Simulation summary

r2SCAN meta-GGA run on S substituting for Cu at the coincidence interface of Al-terminated θ-CuAl2(001) with O-terminated α-quartz SiO2(0001), substituting for Cu 1.1 Å from the interface plane, one solute atom per 1.08 nm², matched at 3:5 surface cells, rotated by 15°, SiO2 strained by 3.5% and -0.4% (remark: not checked against measurements; an idealized interface, with no sites tried inside the SiO2; the partner has distorted) finished: segregation energy from its most stable form, off the lattice sites beside an empty Cu site, in bulk CuAl2 (negative if bound) = -2.11 eV